Simulation summary

Task: estimate the DFT-r2SCAN result for Au1 Ca2 Ir1 N1 (P4/mmm).
Answer: DOS at E_F with SOC 0.33 per eV per atom

Task: estimate the DFT-HSE06 result for As2 Bi3 Na1 O10 (P1).
Answer: calculated energy gap 4.0 eV

Q: What does DFT-r2SCAN give for La5 Ni5 Zn2 (C2/m)?
A: The ε_2^inter(3 eV) is 15 and the ε_2^inter(5 eV) is 5.5.

Q: What does DFT-r2SCAN give for Ni2 Pt1 V1 (I4/mmm)?
A: The orbital-resolved DOS at E_F for V 3d (eV⁻¹ per V atom) is 1.00, the orbital-resolved DOS at E_F for Ni 3d (eV⁻¹ per Ni atom) is 0.52 and the orbital-resolved DOS at E_F for Pt 5d (eV⁻¹ per Pt atom) is 0.34.

Task: estimate the DFT-r2SCAN result for Al4 Cu1 Zn1 (I41/amd).
Answer: unscreened Drude ħω_p 6.62 eV, lowest plasmon energy 15.28 eV, solar absorptance of an opaque sample 37 %, visible light transmittance of a 10 nm film 14 %, width of the hyperbolic region 0.00 eV and absorptive part ε_2 of the interband dielectric function averaged from 800 to 2500 nm 14

Task: estimate the DFT-r2SCAN result for Al1 Au4 In3 Sr2 (P-4m2).
Answer: Al 3p electron count per atom (filled states) 2.4 and aluminum 3p band centre (filled states only, Fermi level at zero) -2.85 eV

Q: What does DFT-r2SCAN give for WCoNiRu (Pmmm)?
A: The formation energy per atom is 0.0 eV atom⁻¹.

Task: estimate the DFT-r2SCAN result for Ga1 In1 Sn3 (P21/m).
Answer: average atomic basin volume of indium from Bader analysis 27.1 Å^3, average atomic basin volume of gallium from Bader analysis 21.0 Å^3 and average atomic basin volume of tin from Bader analysis 28.7 Å^3

Task: estimate the DFT-r2SCAN result for Er1 F6 Rb2 Tl1 (P21/c) (remark: 4f levels left out).
Answer: ΔE_hull 34 meV/atom and crystal density 5.33 g cm⁻³

Q: What does r2SCAN+rVV10 shifted to the HSE06 gap give for Br8 K2 Pu1 Sn1 (P2/m)?
A: The high-frequency dielectric constant is 19.5, the real part of the complex refractive index at 589 nm is 2.02, the double refraction at long wavelengths is 4.878, the birefringence value (Δn) at λ = 589 nm is 0.112, the photon energy hν at the 1 per micron onset of direct absorption is 0.16 eV and the calculated absorption onset relative to the band gap is 0.04 eV.

Task: estimate the DFT-r2SCAN result for Al8 Y3 Zr1 (P3m1).
Answer: V/N 20 A^3/atom

Q: What does r2SCAN+U+rVV10 give for Cs1 Fe1 I4 (P21/c)?
A: The magnitude of the spin contribution to the iron magnetic moment in the presence of SOC is 3.80 μ_B.

Task: estimate the DFT-r2SCAN result for Ba1 Cl2 O6 (Fdd2).
Answer: average atomic basin volume of barium from Bader analysis 24.2 Å^3, average atomic basin volume of chlorine from Bader analysis 13.0 Å^3 and average atomic basin volume of oxygen from Bader analysis 16.7 Å^3

Q: What does r2SCAN+rVV10 give for Au1 H1 Rb2 (Cmcm)?
A: The electron band mass is 0.56 mₑ.

Task: estimate the DFT-r2SCAN result for Ba7 N16 Sr5 W4 (P21).
Answer: V/N 20 A^3/atom

Task: estimate the r2SCAN+U+rVV10 result for Br6 Cu1 Mn1 Rb1 (C2).
Answer: energy offset ΔE to the next same-spin valence band 0.00 eV

Task: estimate the r2SCAN+rVV10 result for Ge1 P1 Rb1 (Cm).
Answer: E(VB) − E(VB−1) 0.48 eV

Q: What does DFT-r2SCAN give for Ca2 Ga2 Pd1 (C2/m)?
A: The average atomic basin volume of calcium from Bader analysis is 15.2 Å^3, the average atomic basin volume of palladium from Bader analysis is 27.0 Å^3 and the average atomic basin volume of gallium from Bader analysis is 28.0 Å^3.

Q: What does DFT-r2SCAN give for Ca3 Rh2 (R-3)?
A: The Rh 4d electron count per atom (filled states) is 9.0 and the rhodium 4d band centre (filled states only, Fermi level at zero) is -1.50 eV.

Q: What does DFT-r2SCAN give for In5 Sr4 Y1 (P4/mmm)?
A: The bulk elastic modulus is 35 GPa.

Task: estimate the DFT-r2SCAN result for Ac1 Mg1 O6 Tc1 (P312).
Answer: m*_DOS (electrons) 1.2 mₑ, electron effective density of states (Nc) at 300 K 3.3e+19 cm⁻³, energy separation to the next conduction band 0.38 eV, effective hole mass 2.9 mₑ, m_h* (DOS) 8.0 mₑ and hole effective density of states (Nv) at 300 K 5.7e+20 cm⁻³

Task: estimate the r2SCAN+rVV10 result for C8H14N4O4S2Zn (C2/c).
Answer: N 2p electron count per atom (filled states) 3.8, nitrogen 2p band centre (filled states only, valence band top at zero) -5.47 eV, H 1s electron count per atom (filled states) 0.6, hydrogen 1s band centre (filled states only, valence band top at zero) -6.16 eV, S 3p electron count per atom (filled states) 4.5 and sulfur 3p band centre (filled states only, valence band top at zero) -1.59 eV

Task: estimate the DFT-r2SCAN result for Au1 Ir1 Mg2 (I4/mmm).
Answer: Ir 5d electron count per atom (filled states) 8.7, iridium 5d band centre (filled states only, Fermi level at zero) -2.03 eV, Au 5d electron count per atom (filled states) 9.8 and gold 5d band centre (filled states only, Fermi level at zero) -5.29 eV

Task: estimate the DFT-r2SCAN result for Al2 Ga1 Hf3 Ni1 Pt2 (Amm2).
Answer: reflectance at a wavelength of 450 nm 51 %, reflectance at a wavelength of 550 nm 53 %, reflectance at a wavelength of 633 nm 56 % and reflectance at a wavelength of 650 nm 55 %